Computed values

SnRh6Sb in Fm-3m was studied in mBEEF, where its DOS within ~0.2 eV of EF equals 0.678 states/eV per atom.

La2PdIrIn4 in Amm2 was studied in vdW-DF-cx, where its DOS within ~0.2 eV of EF equals 0.657 states/eV per atom.

Within PBEsol+SOC, Mo3HfN4 in Pm-3m (fixed HfTi3N4 cell) is found to have a DOS within ~0.2 eV of EF of 0.712 states/eV per atom.

HgPb3Te4 in P4/mmm was studied in LDA, where its DOS within ~0.2 eV of EF equals 0.428 states/eV per atom.